Computed values

α-cristobalite SiO2(101) with 4.9 single silanols per nm², C atom (in C10H10O3Sc; bonded to H and 2 C; C-C 1.35 to 1.49 Å) of the adsorbed product of the step O-Sc(C5H5)2* + O3 → O-Sc(C5H5)(C5H5O3)* (earlier: ScCp3 binds at O-H and loses Cp as CpH), coverage 0.61 per nm² | PBEsol ΔSCF on r2SCAN+rVV10 geometries (remark: not checked against measurements; the product may have lower forms) | core-level C 1s binding-energy shift (relative to C bonded to H, 2 C and Sc in gaseous ScCp3) -0.55 eV